DFT results

When a vacancy–H defect pair (V$_{\mathrm{O}}$–H$_{\mathrm{i}}$) in α-Al$_{2}$O$_{3}$ (charge -1, atom: Al with 1 H at 1.53 Å and 5 O at 1.87 to 2.01 Å, 1.5 Å from the defect) is calculated with r2SCAN, the ground-state Bader charge of Al is 2.46 e and the Bader charge difference Δq of Al (defective minus pristine crystal) is -0.05 e.
When bis(ethylcyclopentadienyl)ruthenium adsorbed on a full inhibitor layer of acetylacetone (enol) (bound by Hacac → C5H7O2* + ½ H2; 3.3 per nm²), less one molecule per cell, on bare Mo(110) (1.54 nm² cell) is calculated with transition-state theory on r²SCAN+rVV10 (remark: not checked against measurements; with estimated vibrations), the Arrhenius E$_{des}$ for intact molecular desorption at 250 °C is 0.74 eV, the log10(A$_{des}$ / s⁻¹) for molecular desorption at 250 °C is 18.2, the log10 k$_{des}$ (k$_{des}$ in s⁻¹) for desorption of the intact molecule at 150 °C is 9.4, the log10 k$_{des}$ (k$_{des}$ in s⁻¹) for desorption of the intact molecule at 250 °C is 11.1 and the log10 k$_{des}$ (k$_{des}$ in s⁻¹) for desorption of the intact molecule at 350 °C is 12.2.
We ran transition-state theory on optB88-vdW//r²SCAN+rVV10 on the reaction Ru(tmm)(CO)3 → Ru(tmm)(CO)2* + CO* (Ru(tmm)(CO)3 = tricarbonyl(trimethylenemethane)ruthenium) at a full inhibitor layer of methanethiol (bound by MeSH → CH3S* + ½ H2; 6.2 per nm²) on bare (100) face of TiN (1.78 nm² cell, gas at 10 Pa) (remark: not checked against measurements; from a constrained structure, not a true saddle; with estimated vibrations) and found that its common logarithm of the forward reaction rate coefficient (per second, from the adsorbed state) at 250 °C is -3.3.
We ran HSE06 on r²SCAN geometries on an In atom (bonded to 6 O; 2.54 Å from the defect) at interstitial H (charge -1; as a hydroxyl; nearest metals Zn at 2.5 Å, In at 2.5 Å, In at 2.7 Å, Zn at 2.7 Å and Zn at 2.8 Å) in amorphous InGaZnO4 (cooled at 270 K/ps) (remark: such values missed their lab check, which had only other elements; a learned potential made the glass; the structure isn't a minimum in HSE06; it may ionize in a larger cell; metals trap two of the electrons, and in HSE06 such forms are almost never as stable as charge +1; includes a lasting rearrangement of the glass) and found that its ¹¹⁵In C_Q is -121 MHz.
When an In dangling bond (backed by two P and one O) near the interface of Al2O3 on In-terminated InP(001) (0.5 Å into the InP from interface 1, the upper cation-terminated (001) face of InP against Al2O3, total charge 0, reaction: In• + H2 → In-H + H) is calculated with HSE06 (remark: one path at one site in one model; the released atom ends up bonded, not free; not checked against measurements), the ΔE$_{IS}$ vs. DB⁰ + H$_{2}$(g) is 0.07 eV, the TS energy referenced to the separated reactants, neutral dangling bond and gas-phase H$_{2}$ is 1.26 eV and the total-energy change from separated reactants to separated products is 1.77 eV.
We ran PBE0-D3(BJ) on gaseous TeMe(OtBu) and found that its dipole moment is 1.49 D, its E$_{HOMO}$ is -5.78 eV, its calculated frontier orbital energy gap is 4.62 eV, its ZPE is 425.1 kJ mol⁻¹, its standard molar entropy at 298 K is 419 J/(mol K) and its wavenumber of the strongest IR-active mode in the harmonic approximation is 1210 cm^-1.
When the coordination change in water from six-coordinate octahedral [SiF$_{3}$(OH)(H$_{2}$O)$_{2}$] to five-coordinate trigonal bipyramidal [SiF$_{3}$(OH)(H$_{2}$O)] (both in the singlet state) (balanced by liquid water) is calculated with ωB97M-V/SMD//B3LYP-D4 with 12 explicit outer waters and a learned potential's vibrations (remark: not checked against measurements; unsure by about 10 kJ/mol), the Gibbs energy change under standard-state conditions at 25 °C is 1.0 kJ mol⁻¹.
We ran PBE0-D3(BJ)/SMD//B3LYP-D4 on the aqueous cleavage of the Si-N bond of SiH3-NHSiH3 (a cluster model of hydrogen-rich nitride or polysilazane) by HF with H3O⁺ (3 further explicit waters, etchant at 1 mol/L, its parts already together, associative path) (remark: this method missed its lab check) and found that its Gibbs free energy of the reactant complex relative to the separated reactants at 25 °C is 16.3 kJ mol⁻¹, its G$_{rel}$ of the Si–F bond-forming, H-transfer transition state TS1 (25 °C, zero at separated reactants) is 31.9 kJ mol⁻¹, its ΔG$_{IM}$ relative to the sum of the isolated reactants (adduct intermediate, T = 25 °C) is -24.1 kJ mol⁻¹, its relative free energy of TS2 at 25 °C (Si-N cleavage, separated reactants taken as zero) is -4.5 kJ mol⁻¹ and its relative Gibbs energy of the post-reaction complex (25 °C, separated reactants as zero) is -42.6 kJ mol⁻¹.
When V_O near the SiO$_{2}$/Si$_{0.75}$Ge$_{0.25}$(001) interface, Si$_{0.75}$Ge$_{0.25}$ strained to Si (0.9 Å into the Si0.75Ge0.25 from interface 1, total charge 0, reaction: Si-Si + H2 → Si-H + H-Si) is calculated with HISS (remark: one path at one site in one model; the reactants have a lower arrangement; not checked against measurements), the energy barrier from the initial state to the transition state is 1.58 eV and the energy of reaction (final minus initial state) is -0.75 eV.
When gaseous SCl2 is calculated with PBE0-D3(BJ), the S-Cl bond length (central atom to ligand) is 2.009 Å, the IAO charge on the central S is 0.25 e and the q$_{Bader}$(S), central atom is 0.46 e.
We ran DD-r²SCAN on a Si vacancy (V$_{\mathrm{Si}}$) in HfSiO$_{4}$ (space group I4$_{1}$/amd) (net spin 3 μB at charge +1 and 2 μB at charge 0) (remark: the same atoms are lower as another defect; the spin is unsure; such values missed their lab check) and found that its PL FWHM (0 K, electron capture, initial charge +1) is 0.52 eV and its FWHM at 0 K of the luminescence from hole capture by a centre of charge 0 is 0.61 eV.
We ran RPBE//r²SCAN+rVV10 on the reaction H* + H* → H2(g) (recombinative desorption) at two bonded surface atoms (Ga-H and N-H) on otherwise clean Al$_{0.5}$Ga$_{0.5}$N(10-10) surface (1.27 nm² cell) (remark: not checked against measurements; one random arrangement of the alloy) and found that its ΔE to the non-interacting products (reaction energy) is 1.57 eV, its energy change of reaction up to the adsorbed products is 1.61 eV and its desorption energy of the gaseous product is -0.04 eV.
When the reaction O-Zr(NMe2)3* → O-Zr(NMe2)(NMeCH2)* + HNMe2 (hydrogen transfer between ligands; following O-H* + Zr(NMe2)4 → O-Zr(NMe2)3* + HNMe2; the grafted Zr is bonded to one O and one OH of the surface) on α-cristobalite SiO2(101) with 4.9 single silanols per nm² (1.63 nm² cell) is calculated with rev-vdW-DF2//r²SCAN+rVV10 (remark: not checked against measurements; a lower path may exist; other bonds change too), the barrier for the back reaction of the adsorbed products is 0.98 eV.
We ran r2SCAN on a Zn atom (bonded to 5 O; 2.59 Å from the defect) at interstitial H (charge +1; as a hydroxyl; nearest metals Zn at 2.5 Å, In at 2.6 Å, Zn at 2.6 Å, Zn at 2.6 Å and Zn at 2.6 Å) in a-In-Zn-O (cation ratio In:Zn = 1:3) (remark: not checked against measurements; a learned potential made the glass; without the cell's charged background, about 0.2 eV higher per unit of positive charge; with the core hole its sign may differ) and found that its initial-state Zn 1s core-level binding energy shift relative to the Zn average in the defect-free film is 0.02 eV and its initial-state zinc 1s core-electron binding energy minus that of the same atom without the defect is 0.09 eV.
We ran B3LYP-D4/C-PCM with no outer waters on the [Ti(C$_{3}$H$_{4}$O$_{3}$)(OH)$_{2}$(H$_{2}$O)$_{2}$] species in an aqueous medium (distorted octahedral, singlet, ligand bound by 1 alcohol O and 1 carboxyl O; ligand, in any protonation state: L-lactate) and found that its O–H bond length for the most positively charged H is 0.972 Å, its zero-point energy is 387.9 kJ mol⁻¹ and its Ti coordination number is 6.
When a single Cu adatom on monolayer MoS2 under 3% of biaxial tension is calculated with transition-state theory on r²SCAN+rVV10 (remark: this method missed its lab check on barriers; may depend on the cell and k-mesh), the adatom hop rate per path along the easy diffusion direction at 25 °C is 110000 s⁻¹, the adatom hop rate per path along the easy diffusion direction at 100 °C is 3.7e+06 s⁻¹, the adatom hop rate per path along the easy diffusion direction at 250 °C is 1.9e+08 s⁻¹ and the adatom hop rate per path along the easy diffusion direction at 400 °C is 1.7e+09 s⁻¹.
When an O atom (bonded to 3 Ga; 3.38 Å from the defect) at interstitial H (charge +1; as a hydroxyl; nearest metals In at 2.5 Å, Ga at 2.5 Å, In at 2.6 Å, Ga at 3.0 Å and Ga at 3.0 Å) in non-crystalline In–Ga–Zn oxide with [In]:[Ga]:[Zn] = 1:2:1 is calculated with HSE06 on r²SCAN geometries (remark: such values missed their lab check; a learned potential made the glass; includes a lasting rearrangement of the glass), the C_Q (e²qQ/h) of ¹⁷O is 5.41 MHz.
When the (0001) intrinsic stacking fault with ...ABABCACA... stacking in CdS (space group P6$_{3}$mc) (under 3% compressive strain along the plane's normal, counting the work against that constant stress) is calculated with PBEsol on r²SCAN geometries (remark: not checked against measurements), the fault energy per unit area is 10.0 mJ/m².
We ran HSE06 on r²SCAN+rVV10 geometries on wurtzite AlN with Zn on 18.8% of the cation sites and compensating vacancies on 6.25% of the N sites (stress-free, one quasi-random Al39Zn9N45 cell, uniform polarization reversal through the layered hexagonal structure) and found that its calculated band gap (at the transition state) is 1.48 eV.
We ran HSE06 on r²SCAN geometries on an O atom (bonded to 1 In and 2 Zn at 1.91 to 2.14 Å) in non-crystalline In–Ga–Zn oxide with [In]:[Ga]:[Zn] = 1:1:2 (defect-free, quenched sample 4) (remark: such values missed their lab check; a learned potential made the glass) and found that its C_Q (e²qQ/h) of ¹⁷O is 2.98 MHz.
When the reaction Mg* + F* + SiBr4(g) → MgBr* + SiFBr3(g) at a top Mg atom (originally bonded to 5 F) on (110) facet of MgF$_{2}$ (1.58 nm² cell) is calculated with ωB97M-V//r²SCAN+rVV10 (remark: not checked against measurements; a state may be metastable), the ΔE$_{uptake}$ of the ligand is 0.38 eV.
When CH$_{3}$C(O)CC(CH$_{3}$)O* dissociation into CH$_{3}$C(C)O* and CH$_{3}$CO* on Ir(111) is calculated with RPBE//rev-vdW-DF2, the E$_{a}$ from the adsorbed reactant is 0.88 eV.
When an O vacancy holding one H in amorphous In-Ga-Zn oxide (In:Ga:Zn = 2:1:2) (charge +1, with H bonded to In at 1.75 Å, and 2.89 Å from the nearest O) is calculated with r2SCAN (remark: a learned potential made the glass; this method's wavenumbers just missed their lab check), the wavenumber of the stiffest harmonic H mode is 1633 cm^-1 and the Bader atomic charge of H is -0.36 e.
We ran TASK on r²SCAN geometries on ZnO (P63mc) with Se on 2.78% of the O sites (1.2×10²¹ cm⁻³) (periodic array of neutral dopants, at the undoped r2SCAN lattice, no spin-orbit coupling) (remark: not checked against measurements) and found that its number of free charge carriers in the host bands per impurity atom is 0.00.
When the band of the O-H stretch of hydrogen-bonded OH bonded to Ga (2 modes per cell) on hydroxylated β-Ga$_{2}$O$_{3}$(010) surface with 5.8 terminal and 5.8 bridging OH groups per nm² (1.4 nm² cell) is calculated with rev-vdW-DF2 (remark: such values missed their lab check in r2SCAN+rVV10), the intensity-weighted ⟨ν̃_harm⟩ is 3391 cm^-1.
When C on Si's site near the interface of SiO2 on 4H-SiC(1-100) (2.0 Å into the 4H-SiC from interface 1, at a site bonded to 4 C, Fermi level at the VBM of 4H-SiC, against graphite and Si) is calculated with r2SCAN (remark: one site in one model; includes a wider rearrangement of the stack; not checked against measurements), the E$_{form}$(q = +2) is 5.62 eV.
We ran r2SCAN on an N dangling bond (backed by three Ga) near the interface of Si3N4 on the polar faces of GaN (1.0 Å into the GaN from interface 2, the N face, (000-1), of GaN against Si3N4, Fermi level at the VBM of GaN, against H2 molecules) (remark: one site in one model; not checked against measurements) and found that its defect formation energy at charge 0, measured from the H-passivated configuration of the site is 2.43 eV and its defect formation energy at charge -1, measured from the H-passivated configuration of the site is 3.27 eV.
When an O atom (bonded to 3 In; 3.60 Å from the defect) at an O vacancy (charge +2; the missing O was bonded to 4 In; nearest metals In at 2.3 Å, In at 2.3 Å, In at 2.5 Å, In at 3.0 Å and In at 3.2 Å) in a-In-Ga-O (cation ratio In:Ga = 3:1) is calculated with HSE06 on r²SCAN geometries (remark: such values missed their lab check; a learned potential made the glass; includes a lasting rearrangement of the glass), the C_Q (e²qQ/h) of ¹⁷O is 4.89 MHz.
We ran r2SCAN on the a fault with a vector of about [0.43 -0.36 0.5], which began as the Al-rich antiphase boundary on (2 1 0) with displacement vector 1/2[1 -1 1] in CsCl-type IrAl (remark: it slid to another displacement vector as it relaxed) and found that its r$_{max}$ of the interstitial voids (to the nearest nucleus) is 1.77 Å.
We ran r²SCAN-D4//ωB97X-D3(BJ) on the gas-phase ion-pair formation e⁻ + RuCpMe → RuMe⁺ + Cp⁻ + e⁻ (remark: not checked against measurements; a ground state's spin is unsure) and found that its thermodynamic threshold (T = 0 K) is 9.56 eV.
We ran PBEsol on rutile TiO$_{2}$ with 2 Ti replaced by Ce in a supercell of 8 formula units (one quasi-random cell, stress-free, space group P1, the ideal rutile cell's axes a ≤ b) (remark: not checked against measurements; the rutile cell is partly reconstructed; the cell is polar, so this may be a frozen ferroelectric's response; undoped rutile TiO2 comes out much too soft; includes local shifts around the defects) and found that its ionic polarization calculated from formal charges is 6.2 μC/cm2.
We ran rev-vdW-DF2 on a coherent epitaxial Al film on Mo(100) (remark: the same calculation in r2SCAN+rVV10 missed its lab check on wetting) and found that its formation energy per atom of monolayer 1 relative to the unstrained bulk metal (negative = wetting) is -1.67 eV, its energy cost per atom of growing monolayer 2 from strain-free bulk metal is 0.10 eV, its energy cost per atom of growing monolayer 3 from strain-free bulk metal is -0.18 eV, its energy per unit area to cover the bare substrate with one monolayer taken from the bulk metal is -2.70 J/m2, its adsorption energy per atom of the first monolayer, free-atom reference (positive = exothermic) is 5.01 eV and its first-monolayer subsurface energy relative to the surface overlayer, per atom (negative if burial is favoured) is 1.92 eV.